We ran r2SCAN + a wind-force scattering model on the exchange of a solute Al atom with a neighboring Rh vacancy in cubic Rh in Fm-3m, No. 225 (d = 2.69 Å, Δ(x, y, z) = (0, 0.5, 0.5) in fractional coordinates) (remark: this method missed its lab check; its sign is often wrong in transition metals) and found that its electron-wind coefficient K, the wind's effective charge times the resistivity (negative if pushed along the electron flow) (current along the jump) is 50 μΩ cm.

When H3PO4-promoted Si–O hydrolysis in water of Si(CH3)3-OSiH3 (a cluster model of low-k organosilicate glass) (reactants plus 3 explicit H2O, etchant conc. 1 M, direct non-adduct route) is calculated with PBE0-D3(BJ)/SMD//B3LYP-D4 (remark: this method missed its lab check; the change with temperature is unreliable), the log10 of the Eyring rate per bond in s⁻¹ (80 °C, 1 mol/L of etchant) is -3.9 and the log10 of the Eyring rate per bond in s⁻¹ (160 °C, 1 mol/L of etchant) is -2.6.

We ran scalar-relativistic MP2 on a single gas-phase pair of neutral Mg atoms (lowest-lying state found, measured from the free-atom dissociation limit) (remark: not checked against measurements) and found that its interaction energy (1.4 Å apart) is 12.51 eV, its interaction energy (1.5 Å apart) is 10.00 eV, its interaction energy (1.6 Å apart) is 8.069 eV, its interaction energy (1.8 Å apart) is 5.310 eV, its interaction energy (2 Å apart) is 3.416 eV and its interaction energy (2.2 Å apart) is 2.036 eV.

We ran BEEF-vdW on rev-vdW-DF2 geometries on an ordered monolayer of the carboxylic acid C12H22O2 (R-COOH → RCOO* + ½ H2, R = undec-10-enyl) on clean Cu(111) (remark: this kind of calculation missed its lab check) and found that its packing density with the lowest energy per molecule (out of 3.64, 4.55 and 5.21) is 3.64 molecules/nm².

When Al(CH3)2ClF adsorbed on the (110) facet of Al3Ti with Al as the terminating layer is calculated with rev-vdW-DF2, the net Bader charge on the adsorbate is -0.98 e, the work function change on adsorption (one adsorbate per 1.4 nm²) is 0.20 eV and the highest harmonic wavenumber of the adsorbate is 3005 cm-1.

When F at an interstitial site in low-density amorphous InGaZnO4, ρ = 5.53 g cm⁻³ (fluoride site at q = -1, bond lengths F–Zn 1.98 Å and F–In 2.09 Å, EF at the CBM, referenced to ½F2) is calculated with HSE06 (relaxed in HSE06) (remark: a learned potential made the glass; not checked against measurements; one site in one model), the formation energy (charge -1) is -3.71 eV.

When a single gas-phase pair of neutral N and Zr atoms (lowest-energy state found, zero impact parameter, as a function of c.m. collision energy) is calculated with scalar-relativistic MP2 (remark: not checked against measurements; less sure, as one determinant describes the pair poorly), the distance of closest approach (at 100 eV) is 0.826 Å.

When a random distribution of Cu on the Al sublattice of tetragonal Cu-Al compound CuAl2 in I4/mcm, No. 140 (6.2 defects per 100 lattice sites, i.e. 9% of the Al sublattice) is calculated with DFT (PBEsol), the root-mean-square displacement of the atoms from their lattice sites is 0.08 Å and the largest principal strain against the perfect crystal at equal volume (in any cell, uncertain by up to 2 points) is 2.8 %.

When the reaction PH3(g) → PH2* + H* (dissociative adsorption; PH2 goes to the Si atom and H to the As atom) at the two atoms of one dimer (bare Si and bare As) on clean Si(001) 2×1 (2.36 nm² supercell) is calculated with HSE06-D3(BJ)//r2SCAN+rVV10 (remark: r2SCAN+rVV10 missed its lab check on barriers; a higher saddle may lie on the way; its electronic state is in doubt; the adsorbed state is at another site), the activation barrier (from the adsorbed state) is 1.45 eV.

We ran HSE06-D3(BJ) on r2SCAN+rVV10 geometries on a parallel bilayer of MoS2 in AbA BcB stacking (at +1% biaxial strain, sites lettered from the bottom, anions in capitals) (remark: not checked against measurements) and found that its electrostatic potential step (vacuum above minus below) is -52.6 mV.

When the O-site N dopant in amorphous InGaZnO (In/Ga/Zn = 2/3/1) (charge -1, as a nitride ion, with N bonded to Ga at 1.96 Å, In at 2.16 Å, Zn at 2.21 Å, In at 2.22 Å, In at 2.52 Å) is calculated with r2SCAN meta-GGA (remark: a learned potential made the glass), the highest harmonic wavenumber of the defect's atoms, with the host held is 597 cm-1 and the Bader charge of that N is -1.56 e.

When the gas-phase reaction Lu(NEt2)3 → LuH(NEt2)2 + EtN=CHMe is calculated with PBE0-D3(BJ) (remark: not checked against measurements), the reaction enthalpy at 298 K is 183.9 kJ/mol and the reaction entropy at 298 K and 1 bar is 198 J/(mol K).

We ran r2SCAN meta-GGA on an In atom (with a share of the trapped electrons; neighbours O at 2.15, 2.22 and 2.49 Å; nearest metal Zn at 2.96 Å; 3.93 Å from the defect) at interstitial H (charge -1; as a hydroxyl; nearest metals Zn at 2.4 Å, Zn at 2.4 Å, Zn at 2.6 Å, In at 2.6 Å and In at 2.7 Å) in amorphous oxide with a metal composition of In:Ga:Zn = 3:1:2 (remark: such values missed their lab check, which had only other elements; a learned potential made the glass; it may ionize in a larger cell; metals trap two of the electrons, and in HSE06 such forms are almost never as stable as charge +1) and found that its quadrupole coupling C_Q of ¹¹⁵In is -371 MHz and its field-gradient asymmetry η is 0.64.

When a C atom (in C4H11O2Si; bonded to 2 H, C and Si) of the adsorbed product of the step O-Si(nPr)(OMe)2* + H2O → O-Si(nPr)(OH)(OMe)* + MeOH (earlier: Si(nPr)(OMe)3 binds at O-H and loses OMe as MeOH) on a-SiO2 (4.1 OH/nm²) (0.69 nm⁻² coverage) is calculated with r2SCAN ΔSCF on r2SCAN+rVV10 geometries (remark: not checked against measurements; one small patch, and a learned potential made the glass; the surface is metastable, as it has a lower form; the product may have lower forms), the core-level C 1s binding-energy shift (relative to C bonded to 2 H, C and Si in gaseous Si(nPr)(OMe)3) is -0.15 eV, the initial-state part of the C 1s shift (relative to C bonded to 2 H, C and Si in gaseous Si(nPr)(OMe)3) is 0.38 eV and the final-state (screening) part of the C 1s shift (relative to C bonded to 2 H, C and Si in gaseous Si(nPr)(OMe)3) is -0.53 eV.

We ran HSE06 hybrid DFT on the B-B pair (B_Ga–B_Ga) in wurtzite GaN in P6_3mc, No. 186 (charge +1, spin 1/2, about C1 symmetry, nucleus: Ga with 4 N at 1.93 to 1.99 Å, 4.36 Å from the atom with the most spin) (remark: the isotropic part lacks core polarization) and found that its principal ⁶⁹Ga hyperfine value (smallest in size) is 30.1 MHz, its principal ⁶⁹Ga hyperfine value (middle in size) is 30.2 MHz and its principal ⁶⁹Ga hyperfine value (largest in size) is 52.1 MHz.

When a free-standing (011) slab of polar orthorhombic (Pca21) HfO2 with 8 cation layers (polarization along c, per 37 Å² cell: 2 H2O on each side, 1 H⁺ removed from the positive side and added to the negative side) is calculated with one-shot HSE06 on r2SCAN+rVV10 orbitals and geometries (remark: not checked against measurements), the surface energy (mean of both faces, relative to the crystal and free H2O at 0 K) is 0.3 J/m², the energy relative to the bulk monoclinic (P21/c) phase and free H2O at 0 K is 151.4 meV per cation and the energy of the crystal that it was cut from relative to the bulk monoclinic (P21/c) phase is 71.9 meV per cation.